SrGaPO (space group P6_3mc) by r2SCAN => size of the O NMR quadrupolar coupling CQ 3.91 MHz, position of the highest-frequency peak in the oxygen NQR spectrum 1.17 MHz
LaNiRh (space group P-6m2) by r2SCAN => theoretical energy band gap 0.00 eV